1. SiCl4 adsorbed on α-cristobalite SiO2(101) with 4.9 F per nm², coverage 0.61 per nm², intact: r2SCAN+rVV10 smallest interatomic distance between non-bonded adsorbate Cl and surface Si atoms 3.69 angstrom, largest change in d(Si–Cl) from the free to the adsorbed molecule 0.010 angstrom